DFT results

When a surface Mo atom (bonded to 10 Mo, and to N of the adsorbate; level with the adsorbate-free surface's top heavy atom; one of 3 alike) beside intact adsorbed N2O on bare Mo(110) (coverage 0.89 per nm²) is calculated with r²SCAN+rVV10 (remark: at best metastable, as a reacted form is lower), the smallest bond length d(Mo–Mo) is 2.65 Å, the largest bond length d(Mo–Mo) is 3.42 Å and the Mo–N bond length to the adsorbate is 2.08 Å.